- HfZrTi₂O₈ in Cm, -2.4% equibiaxial strain in (001), other strain components zero: DFT-r2SCAN direction-averaged hole mass mh (harmonic mean) 1.933 m_0, E_strained − E_unstrained 19.60 meV per atom, average in-plane stress (σxx + σyy)/2 (tensile > 0) -10.10 GPa
- CdHgZn6Te8 in Cm, -3% uniaxial strain along [010]: DFT-PBEsol direction-averaged hole mass mh (harmonic mean) 0.183 m_0, E_strained − E_unstrained 4.999 meV per atom, applied uniaxial stress (σ > 0 for tension) -1.771 GPa
- CsRb₂AsO₄ in I4̄2m: SCAN (remark: doubtful) direction-averaged hole mass mh (harmonic mean) 4.502 m_0
- Sn₂SiGeO₈ in Pmma: DFT-r2SCAN direction-averaged hole mass mh (harmonic mean) 1.461 m_0
- PbGe₃SSe₃ in Cm: DFT-r2SCAN (remark: doubtful: it relaxed to a cell whose proportions differ from the given one's by over 8%) direction-averaged hole mass mh (harmonic mean) 0.345 m_0, shear modulus (VRH average) 18.51 GPa, isotropic Young's modulus in the Voigt–Reuss–Hill (VRH) scheme 46.82 GPa, polycrystalline Poisson's ratio ν (Hill average) 0.265, longitudinal wave velocity of the polycrystalline aggregate 3.159 km s⁻¹
- BeMnSe₂ in I4̄2d: DFT-PBEsol (remark: doubtful) direction-averaged hole mass mh (harmonic mean) 1.716 m_0
- Ba₂CoZnO₂S₂ in P3m1: DFT-PBEsol (remark: doubtful: the gap is so narrow that the bands may be inverted) direction-averaged hole mass mh (harmonic mean) 1.030 m_0
- CSe2 in Pbcn: DFT (LDA) (remark: doubtful) direction-averaged hole mass mh (harmonic mean) 1.030 m_0
- krypton in Fm3̄m, P = 4 GPa: LDA+SOC direction-averaged hole mass mh (harmonic mean) 1.072 m_0
- K₄Cd₄As₂BiSb in I4mm: DFT-r2SCAN (remark: doubtful) direction-averaged hole mass mh (harmonic mean) 0.169 m_0
- Li14P2N6O3 in P-3, -2.4% biaxial strain in the (0001) plane: TPSS direction-averaged hole mass mh (harmonic mean) 2.130 m_0
- Zn₇S₃Se₄ in Imm2, (001)-plane biaxial strain: -1%: DFT-r2SCAN direction-averaged hole mass mh (harmonic mean) 0.365 m_0, E_strained − E_unstrained 1.246 meV per atom, average in-plane stress (σxx + σyy)/2 (tensile > 0) -0.888 GPa